First-principles data

Formula & Space group & Case & Functional & Remark & Result & experimental value \\
\hline
BaPbAl4O2(BO3)4 & R-3, no. 148 & - & r2SCAN meta-GGA & - & elongation of the equilibrium crystal shape 1; Wulff shape flatness 2.18; surface area fraction of the dominant form on the equilibrium crystal shape 53 %; Wulff-shape surface energy Σγ_hkl A_hkl/ΣA_hkl 0.67 J/m2; energy of formation for a particle 5 nanometres in size -2.771 eV/atom; sphericity of the Wulff shape 0.80 & - \\
Zr3Nb2Ga3C & P63/mcm, no. 193 & - & r2SCAN meta-GGA & - & net magnetic moment μ 0.0 μB/atom & - \\
Y7TiGeW7O32 & P1 & - & HSE06 hybrid DFT & - & mass density 7.10 g cm⁻³; ΔE vs. competing phases 182 meV per atom & - \\
NaRhSn & Pnma & (101) surface & r2SCAN meta-GGA & on (101), C next to Na and Rh, O to Na, Rh and Sn & DFT-r2SCAN reaction barrier for CO2 dissociation from the adsorbed molecular precursor 1.40 eV; transition-state energy E_TS for dissociative adsorption of CO2 (r²SCAN) -0.17 eV & - \\
BaCe4O6 & Cmcm, no. 63 & - & r2SCAN meta-GGA & - & V/N 17 Å3/atom & - \\
3C-AlN(331) surface & - & - & r2SCAN meta-GGA & may be polar & γ_surf 3.3 J/m2 & - \\
TaCuGa2(100) surface & P4/mmm, no. 123 & - & r2SCAN meta-GGA & - & γ_surf 1.8 J/m2 & - \\
Hf3NiSb7 & Pnma & - & r2SCAN meta-GGA & - & net magnetic moment μ 0.0 μB/atom & - \\
Y2ZnSe4 & P63mc, no. 186 & - & r2SCAN meta-GGA & - & ΔH_f -1.8 eV/atom & - \\
Ca4Cd2As2Te3 & P-3m1, no. 164 & Va_{Te}× center, Te-rich & r2SCAN+rVV10 & - & ΔE_f 4.5 eV & - \\
CaInGe2Te4 & R-3m, no. 166 & - & r2SCAN meta-GGA & - & calculated E_gap 0.0 eV & - \\
PtGeTe & P213, no. 198 & - & HSE06 hybrid DFT & - & calculated minimum direct energy gap 0.89 eV; calculated E_g (with SOC) 0.54 eV & - \\
EuZnIn12Se7S7 & R3, no. 146 & - & HSE06 hybrid DFT & - & calculated E_gap 1.1 eV & - \\
Rb4TiO4 & P-1, no. 2 & - & r2SCANh & - & net magnetic moment μ 0.0 μB/atom & - \\
CsLi3Ba4Sb3 & P-6m2, no. 187 & - & r2SCAN+rVV10 & the magnetic order is undecided & net magnetic moment μ 0.1 μB/atom & - \\
Ti3Cr2Si3 & C2/m, no. 12 & - & r2SCAN meta-GGA & - & maximum atomic magnetic moment μ_max 2.18 μ_B; net magnetization 0.00 T; magnitude of the spin polarisation P at the Fermi energy 0.00 %; E(lowest non-FM order) − E(FM) -34 meV per magnetic atom & - \\
ordered Sn0.25Ge0.75 & I-42d, no. 122 & - & HSE06 hybrid DFT & - & V/N 26 Å3/atom & - \\
La4Pd2ThTe8 & Pm, no. 6 & - & r2SCAN+rVV10 & - & net magnetic moment μ 0.0 μB/atom & - \\
PtBr2F2 & C2/c, no. 15 & - & rev-vdW-DF2 & - & mass density 6.16 g cm⁻³; ΔE vs. competing phases 32 meV per atom & - \\
Li2HfCl6 & P-31m, no. 162 & - & r2SCAN+rVV10 & - & V/N 21 Å3/atom & - \\
Y8ThC2N4F6 & Cm, no. 8 & - & r2SCAN meta-GGA & - & bulk modulus B 132 GPa & - \\
HfHg(001) surface & P4/nmm, no. 129 & - & r2SCAN meta-GGA & - & γ_surf 0.8 J/m2 & - \\
ZnTe & F-43m, no. 216 & - & r2SCAN meta-GGA & - & electronic dielectric permittivity ε_el (r2SCAN meta-GGA) 7.84 & electronic permittivity 7.3 (zincblende) \\
MnFeRh2 & Fm-3m, no. 225 & - & r2SCAN meta-GGA & - & V/N 14 Å3/atom & - \\
Co14Al(100) surface & P42/mnm, no. 136 & - & r2SCAN meta-GGA & - & γ_surf 2.4 J/m2 & - \\
LiAlP2S6 & C2, no. 5 & - & r2SCAN+rVV10 & - & ΔH_f -0.8 eV/atom & - \\
Li2PdBr4 & Cmce, no. 64 & - & r2SCAN+rVV10 & - & net magnetic moment μ 0.0 μB/atom & - \\
Cs2TlUCl6 & P21/c, no. 14 & - & r2SCAN+rVV10 & - & V/N 36 Å3/atom & - \\
BaRu2Al9 & P6/mmm, no. 191 & - & r2SCAN meta-GGA & - & V/N 19 Å3/atom & - \\
Na2Si2O5 & I4cm, no. 108 & - & r2SCAN meta-GGA & - & bulk modulus B 40 GPa & - \\
Ba4Nb2O9 & P63/m & - & r2SCAN meta-GGA & - & mass density 5.49 g cm⁻³; cohesive energy (E_coh) 6.25 eV/atom & - \\
Ga8Ti7OsO28 & P1, no. 1 & - & r2SCAN meta-GGA & - & mass density 4.62 g cm⁻³; ΔE vs. competing phases 135 meV per atom; cohesive energy (E_coh) 5.73 eV/atom & - \\